* reaction Ir(C2H4)2(Cp)* → Ir(C2H4)2* + (Cp)* on Ir(211) precovered with 5.5 H per nm², 1.82 nm² cell: harmonic transition-state theory on rev-vdW-DF2 (remark: this method missed its lab check on clean surfaces' barriers; the barrier may be far too high, as the path may not begin at the reactant's lowest pose; may be too fast, as any rise to the separated fragments isn't counted) log10 of the unblocked reaction probability per gas-surface encounter at 300 °C (no blocking by the layer) 0.0
* HCOOH(ads) → HCO(ads) + OH(ads) on Cp-precovered Rh(111) (1.3 (Cp) per nm²), 1.57 nm² cell: harmonic transition-state theory on RPBE//rev-vdW-DF2 (remark: any barrier to entering the layer is left out) log10 of the unblocked reaction probability per gas-surface encounter at 300 °C (no blocking by the layer) -10.3